First-principles data

LAK on r2SCAN geometries gives an O atom (bonded to 1 In, 1 Ga and 1 Zn; to 2 In, 1 Ga and 1 Zn without the defect; 3.00 Å from the defect) at an O vacancy (charge +2; the missing O was bonded to 3 In and 1 Ga; nearest metals In at 2.2 Å, Ga at 2.2 Å, In at 2.4 Å, In at 2.9 Å and Zn at 3.5 Å) in InGaZnO4 with an amorphous structure (remark: such values missed their lab check; a learned potential made the glass) a ¹⁷O quadrupole coupling constant (C_Q) of 4.71 MHz.